* PtAuGa2 in P-3m1: r²SCAN magnetic moment per atom 0.00 μ_B/atom
* MgB9N in R-3m, substitutional C impurity at the N site: the study of a defect (r²SCAN, along one configuration coordinate) Huang–Rhys parameter S of the defect center 4.5, acceptor emission bandwidth at RT 0.46 eV
* Hf5NiSn3 in P63/mcm, (10-10) facet: r²SCAN O adsorption energy (r2SCAN) -3.30 eV, C adsorption energy (r2SCAN) 1.30 eV, difference in adsorption energies (C minus O) at the r²SCAN level 4.59 eV
* Hf2OsIr in Fm-3m, (110) facet: r²SCAN+rVV10 surface energy γ 2.13 J/m²
* Tl3NbO4 in P63: r²SCAN magnetic moment per atom 0.00 μ_B/atom
* alpha-zinc diphosphide: the study of doping limits (r²SCAN, against HSE06's band edges) CBM energy minus n-type Fermi-level pinning energy -0.36 eV, E_pin(p-type) − E_VBM -0.32 eV
* TaV2W2Si10 in C2, (001) facet: learned potential, on a structure that it relaxed and DFT didn't MLIP adsorption energy of H (MLIP-relaxed structure, no DFT relaxation) -0.30 eV, MLIP adsorption energy of S (MLIP-relaxed structure, no DFT relaxation) -2.25 eV, E_ads(H) − E_ads(S) from an MLIP (MLIP-relaxed structure, no DFT relaxation) 1.95 eV
* ordered MgTe0.75Se0.25 in P-4m2: HSE06+D3 average volume per atom 30.1 Å^3/atom